Simulation summary

Q: What does r2SCAN+rVV10 give for trigonal O$_{3}$SbTl$_{3}$ (P$\bar{3}$)?
A: The density ρ is 8.42 g/cc, the E$_{hull}$ (compound itself excluded from the hull) is 124 meV per atom and the crystal binding energy relative to isolated atoms is 3.53 eV atom⁻¹.

Q: What does r2SCAN give for orthorhombic Cu$_{7}$S$_{8}$Sn$_{2}$ (Amm2)?
A: The density ρ is 4.91 g/cc, the E$_{hull}$ (compound itself excluded from the hull) is 42 meV per atom, the crystal binding energy relative to isolated atoms is 3.75 eV atom⁻¹ and the density of states at the Fermi energy is 0.35 per eV per atom.

Task: estimate the r2SCAN result for monoclinic GeNa$_{2}$O$_{4}$Zn (Pc).
Answer: density ρ 3.89 g/cc, E$_{hull}$ (compound itself excluded from the hull) -20 meV per atom and crystal binding energy relative to isolated atoms 4.25 eV atom⁻¹

Q: What does r2SCAN+rVV10 give for CsCeO2F (P4/mmm)?
A: The density ρ is 5.85 g/cc, the E$_{hull}$ (compound itself excluded from the hull) is 142 meV per atom and the crystal binding energy relative to isolated atoms is 5.63 eV atom⁻¹.